| formula | symmetry | case | method | remark | equilibrium activation energy of diffusion by vacancies, from its most stable site [eV] |
|---|---|---|---|---|---|
| Os | P63/mmc | dissolved Pd | r²SCAN | this method missed its lab check on differences between solutes | 6.07 |
| rhenium (Re) | P63/mmc, no. 194 | Ga solute | r²SCAN | this method missed its lab check on differences between solutes | 4.79 |
| zirconium (Zr) | P63/mmc, no. 194 | Sc solute | PBEsol on r2SCAN geometries | the same calculation in r2SCAN missed its lab check on differences between solutes | 2.78 |
| elemental silver (Ag) | Fm-3m, no. 225 | Cd solute | r²SCAN | this method missed its lab check on differences between solutes | 1.40 |
| hafnium (Hf) | P63/mmc, no. 194 | Ga solute | optB86b-vdW on r2SCAN geometries | the same calculation in r2SCAN missed its lab check on differences between solutes | 3.09 |
| ruthenium metal (Ru) | P63/mmc, no. 194 | K solute | optB86b-vdW on r2SCAN geometries | the same calculation in r2SCAN missed its lab check on differences between solutes | 4.02 |
| aluminum (Al) | Fm-3m, no. 225 | Be solute | PBEsol on r2SCAN geometries | the same calculation in r2SCAN missed its lab check on differences between solutes | 1.23 |